First-principles data

| Crystal | Space group | System | Method | Remark | Result |
|---|---|---|---|---|---|
| Co6PdPt | P-6m2 | - | r2SCAN+DMFT at 600 K with a fixed double counting | - | magnetic-ion share of the DMFT DOS at the gap edge where that share is smaller (0 if gapless or if a wide band sets the gap) 0.00 % |
| Na10Ni7Al12O36 | C2/m | - | r2SCAN meta-GGA | - | density ρ 3.91 g/cm3; energy relative to competing phases 18 meV per atom; crystal binding energy relative to isolated atoms 5.19 eV atom⁻¹ |
| Cs3Li2InSn3 | Pnma | (011) surface | r2SCAN meta-GGA | - | surface energy σ 0.2 J m⁻² |
| K4CdP2 | R-3m | - | r2SCAN meta-GGA | - | density ρ 2.18 g/cm3; energy relative to competing phases -69 meV per atom; crystal binding energy relative to isolated atoms 2.09 eV atom⁻¹ |
| ScIr3B(1 0 0) | Pm-3m | - | r2SCAN meta-GGA | - | surface energy σ 2.2 J m⁻² |
| ScZrVFe3 | P63mc | double counting: fixed, bands: pbesol, kelvin: 600 | PBEsol+DMFT at 600 K with a fixed double counting, paramagnetic | - | DMFT spectral gap in the paramagnetic state 0.0 eV; ratio of the DMFT effective mass to the band mass 1.80; DMFT Sommerfeld coefficient C_el/T per formula unit 56.6 mJ/(mol K²); largest long-time local moment (z component, paramagnetic DMFT) 0.76 μ_B; maximum DMFT instantaneous local moment √⟨m_z²⟩ 1.97 μ_B |
| ZnPd2SiO5 | P2221 | no spin | r2SCAN meta-GGA | - | computed bandgap 0.0 eV |
| CuSc2O4 | P2_1/c | - | r2SCAN meta-GGA | - | max. atomic moment 0.64 μ_B |
| TiReO4 | I4_1md | - | r2SCAN+U | - | heat of formation -2.4 eV atom⁻¹ |
| TaMn2C2 | R-3m | - | DFT (PBEsol) | - | magnetic moment per atom 0.7 Bohr magnetons per atom |
| Li3NbO4 | C2/m | - | r2SCAN meta-GGA | - | magnetic moment per atom 0.0 Bohr magnetons per atom |
| Au2IrO3 | P2 | - | r2SCAN meta-GGA | the magnetic order is undecided | magnetic moment per atom 0.0 Bohr magnetons per atom |